Calculations on an O atom (of a hydroxyl; neighbours Ga at 1.82 Å (which has 4 O), Ga at 2.04 Å (4 O); H at 0.979 Å; 0.98 Å from the defect) at interstitial H (charge -1; as a hydroxyl; nearest metals Ga at 2.4 Å, Ga at 2.6 Å, Ga at 3.0 Å, Ga at 3.4 Å and Ga at 3.4 Å) in amorphous Ga₂O₃ with HSE06 ΔSCF on r2SCAN geometries (remark: a learned potential made the glass; metals trap two of the electrons; includes a lasting rearrangement of the glass; without the cell's charged background, about 0.2 eV higher per unit of positive charge) yield a core-level O 1s binding-energy shift (relative to its element's mean in the defect-free film) of 1.00 eV.
Calculations on an O atom (bonded to 3 Hf at 1.97 to 2.09 Å; 3.8 Å from the defect's centre; 3.2 Å into the amorphous HfO2 from the other interface) at an O vacancy (charge +1; spin moment 1 μB; 5.5 Å into the amorphous HfO2 from the interface) in a stack of amorphous HfO2 on amorphous SiO2 with HSE06 ΔSCF (remark: atoms' shifts narrowly missed their lab check; one small model of the interface; the mean of any spin-split line) yield a core-level O 1s binding-energy shift (relative to the mean line inside the amorphous HfO2 without the defect) of -0.07 eV.
Calculations on an O atom (neighbours Zn at 1.91 Å (which has 4 O), Zn at 1.93 Å (4 O), In at 2.15 Å (5 O); 3.14 Å from the defect) at an O vacancy (charge +2; the missing O was bonded to 1 In and 3 Zn; nearest metals Zn at 2.5 Å, In at 2.8 Å, Zn at 2.9 Å, Zn at 3.0 Å and Zn at 3.1 Å) in amorphous In-Zn oxide (In:Zn = 1:2) with r2SCAN ΔSCF (remark: not checked against measurements; a learned potential made the glass; without the cell's charged background, about 0.2 eV higher per unit of positive charge) yield a core-level O 1s binding-energy shift (relative to its element's mean in the defect-free film) of -0.28 eV.
Calculations on an O atom (neighbours Zn at 1.90 Å (which has 4 O), Zn at 1.95 Å (4 O), In at 2.08 Å (5 O), Zn at 2.15 Å (3 O); 3.63 Å from the defect) at an O vacancy with one H 4.3 Å away (charge +1; as H on metal; the missing O was bonded to 2 In and 1 Ga; the metals nearest to the vacant site are Ga at 1.9 Å, In at 2.4 Å, In at 2.9 Å, Zn at 3.3 Å and Zn at 4.0 Å) in a-InGaZnO₄ at a low density of 4.75 g/cm³ with r2SCAN ΔSCF (remark: not checked against measurements; a learned potential made the glass; without the cell's charged background, about 0.2 eV higher per unit of positive charge) yield a core-level O 1s binding-energy shift (relative to its element's mean in the defect-free film) of -0.20 eV.
With HSE06 ΔSCF on r2SCAN geometries, we obtain for an O atom (neighbours Zn at 2.12 Å (which has 5 O), In at 2.13 Å (5 O), In at 2.14 Å (5 O), In at 2.21 Å (5 O); 2.67 Å from the defect) at interstitial H (charge -1; as H on metal; nearest metals In at 1.9 Å, In at 1.9 Å, In at 3.2 Å, In at 3.2 Å and In at 3.5 Å) in amorphous In-Zn oxide (In:Zn = 5:1) (remark: not checked against measurements; a learned potential made the glass; usually not the lowest form at this charge; includes a lasting rearrangement of the glass; without the cell's charged background, about 0.2 eV higher per unit of positive charge) a core-level O 1s binding-energy shift (relative to its element's mean in the defect-free film) of -0.04 eV.
Calculations on an O atom (of a hydroxyl; neighbours Zn at 1.95 Å (which has 4 O), Zn at 2.00 Å (4 O); H at 0.983 Å; 0.98 Å from the defect) at interstitial H (charge +1; as a hydroxyl; nearest metals Zn at 2.4 Å, Zn at 2.6 Å, Zn at 3.1 Å, Ga at 3.1 Å and Zn at 3.1 Å) in amorphous oxide of Ga and Zn in the atomic ratio 1:5 with HSE06 ΔSCF on r2SCAN geometries (remark: a learned potential made the glass; without the cell's charged background, about 0.2 eV higher per unit of positive charge) yield a core-level O 1s binding-energy shift (relative to its element's mean in the defect-free film) of 1.37 eV.
With HSE06 ΔSCF, we obtain for an O atom (bonded to 2 Si at 1.60 to 1.63 Å with an angle of 154°; 4.2 Å from the defect's centre; 0.3 Å into the amorphous SiO2 from the interface) at a Si vacancy with added 3 H (charge -1; 3.3 Å into the Si from the interface) in a stack of SiO₂/Si(001) (model 3) (remark: atoms' shifts narrowly missed their lab check; one small model of the interface) a core-level O 1s binding-energy shift (relative to the mean line inside the amorphous SiO2 without the defect) of -1.28 eV.
With r2SCAN ΔSCF, we obtain for tantalum at the zirconium position adjacent to silicon at the zirconium position (TaZr–SiZr) in m-ZrO₂ (charge -1, atom: O with 1 Ta at 2.05 Å and 2 Zr at 2.13 to 2.20 Å, 2.0 Å from the defect) (remark: such values missed their lab check) a core-level O 1s binding-energy shift (relative to the same site in the perfect crystal) of -0.66 eV, a core-level O 1s binding-energy shift (relative to the mean over O's sites in the perfect crystal) of -0.43 eV, an initial-state part of the O 1s shift (relative to the same site in the perfect crystal) of -0.42 eV and a final-state (screening) part of the O 1s shift (relative to the same site in the perfect crystal) of -0.24 eV.